First-principles data

a learned potential, on a structure that the potential relaxed and DFT didn't predicts that trigonal Li6Ru7Ir2 (P-3c1) has a volume by a learned potential, on a structure that it relaxed and DFT didn't of 14.26 Å³ per atom, a formation energy by a learned potential, on a structure that it relaxed and DFT didn't of 0.083 eV per atom and an energy above rivals by a learned potential, on a structure that it relaxed and DFT didn't of 138 meV per atom.

a learned potential, on a structure that the potential relaxed and DFT didn't predicts that Y7Mg22 (R3m) has a volume by a learned potential, on a structure that it relaxed and DFT didn't of 25.09 Å³ per atom, a formation energy by a learned potential, on a structure that it relaxed and DFT didn't of -0.032 eV per atom and an energy above rivals by a learned potential, on a structure that it relaxed and DFT didn't of 54 meV per atom.

a learned potential, on a structure that the potential relaxed and DFT didn't gives K5Mo3O12H (P-1) a volume by a learned potential, on a structure that it relaxed and DFT didn't of 16.73 Å³ per atom, a formation energy by a learned potential, on a structure that it relaxed and DFT didn't of -2.105 eV per atom and an energy above rivals by a learned potential, on a structure that it relaxed and DFT didn't of 33 meV per atom.

a learned potential, on a structure that the potential relaxed and DFT didn't predicts that tetragonal CsCu8Al5 (I4/mcm) has a volume by a learned potential, on a structure that it relaxed and DFT didn't of 15.47 Å³ per atom, a formation energy by a learned potential, on a structure that it relaxed and DFT didn't of -0.055 eV per atom and an energy above rivals by a learned potential, on a structure that it relaxed and DFT didn't of 133 meV per atom.